DFT results

At the rev-vdW-DF2//r2SCAN+rVV10 level, MeNH2 adsorbed on α-cristobalite SiO2(101) with 4.9 single silanols per nm² (adsorbed as the whole molecule, 0.61 per square nanometre) (remark: the same calculation in r2SCAN+rVV10 missed its lab check) shows an adsorption energy, defined as E(adsorbate/surface) − E(surface) − E(free adsorbate) of -0.86 eV.

According to RPBE-D3//r2SCAN+rVV10, Sn(NMe2)4 adsorbed on Si(111), with one H on each top Si atom (adsorbed as the whole molecule, 0.87 per square nanometre) (remark: not checked against measurements) has an adsorption energy, defined as E(adsorbate/surface) − E(surface) − E(free adsorbate) of -0.48 eV.